First-principles data

Crystal, Space group, System, Method, Remark, Conduction band minimum below the vacuum level [eV]
PbSnS2, Pmmn, "(010) surface, 5.8 Å film", WC, -, 3.1
AlBiSe, P21/m, "sheet, 2 layers", HSE06+D3, -, 3.3
InAlSe₂ (112̄0), R3m, 3.7 Å thick film, r2SCAN-L, -, 4.7
zinc bromide (110), I4̄2d, 8.2 Å thick film, GGA-PBEsol, -, 3.9
Ag₂TlAsS₄ (010), I222, 10.2 Å thick film, HSE, -, 3.7
AlSiP₃ (100), Pnma, 11.7 Å thick film, GGA-PBEsol, "doubtful: the cells may differ in a second way, such as a distortion that only some of them made, so their differences needn't come from the stated change", 5.0
Cs₂CaCl₂I₂ (100), I4/mmm, 13.5 Å thick film, HSE, -, 1.3
BaSrSbI (112̄0), R3m, 9.8 Å thick film, DFT-LDA, -, 2.0
AgZn₂BO₄ (100), I4̄2m, 11.8 Å thick film, DFT-LDA, -, 6.1
Ca₃STe₂ (101̄0), P6₃/mmc, 3.7 Å thick film, optPBE-vdW, -, 3.3
Cd2SPo, I-42d, "(110) surface, 4.4 Å film", optB88-vdW, -, 3.4
FeBi₂F₈ (110), C2/m, 11.5 Å thick film, r2SCAN+rVV10, -, 2.7
Pb₄GeTe₅ (110), I4, 7.1 Å thick film, GGA-PBEsol, -, 3.5
Al₄AsSb₃ (112̄0), P3m1, 8.5 Å thick film, EV93, -, 3.3
In₂Ga₂S₃Se, Cm, "2D slab, 2-layer stack", rev-vdW-DF2, doubtful, 4.9
WMoS₃Se, -, 2D slab, N12, doubtful, 4.0
CoSb₂O₃Br₂, P1̄, "2D slab, 1L", r2SCAN+rVV10, not the ground state, 3.9
Na₂ZnPH (100), P2₁/m, 17.9 Å thick film, HSE, -, 0.9
BaSrSi (100), Pnma, 16.8 Å thick film, r²SCAN, -, 1.5
HgZn₃S₄ (112̄0), P3m1, 7.7 Å thick film, GGA-PBEsol, -, 4.1
Sr₅SnSe₆ (010), C2/m, 6.5 Å thick film, DFT-LDA, -, 2.2
NbCuSe2, P63mc, "(11-20) surface, 3.5 Å film", HSE, doubtful, 4.6
rubidium hexafluorobismuthate (112̄0), R3̄, 15.7 Å thick film, r²SCAN, -, 6.4
Ag₂SiSe₃ (010), P2₁/c, 6.9 Å thick film, GGA-PBEsol, -, 4.0
TlPbBr₃ (110), Cmcm, 12.4 Å thick film, r²SCAN, -, 3.3
K₂BF₆ (010), Cm, 10.4 Å thick film, HSE, -, 7.1
CaSb (112̄0), R3m, 7.2 Å thick film, HSE, -, 3.7
LiGaSi₂O₆ clinopyroxene (001), C2/c, 5.0 Å thick film, HISS, -, 3.4
ScSbSe₃, R3m, "2D slab, 1L", r2SCAN+D3(BJ), doubtful, 5.1
barium sulfate (100), Pnma, 8.8 Å thick film, r²SCAN, -, 0.8
Cs₂OsO₂F₄ (010), C2/m, 9.5 Å thick film, HSE, -, 3.5
Sn₂SSe₃, P1̄, "2D slab, 1L", r2SCAN+D3(BJ), -, 5.2